Computed values

Task: estimate the r²SCAN+U+rVV10 result for trigonal RbPbMn2Br8 (rubidium lead manganese bromide) (P-3, No. 147).
Answer: formation enthalpy -1.1 eV atom⁻¹

Task: estimate the r2SCAN meta-GGA result for orthorhombic Ba-In-Al compound BaInAl (Pnma, No. 62).
Answer: formation enthalpy -0.5 eV atom⁻¹